Task: estimate the HSE06 result for AgMg2InS4 (silver magnesium indium sulfide) (Cm, #8).
Answer: heat of formation -1.04 eV/atom

Task: estimate the r2SCAN result for N4O3Y3Zr5 (R3m, #160).
Answer: heat of formation -2.16 eV/atom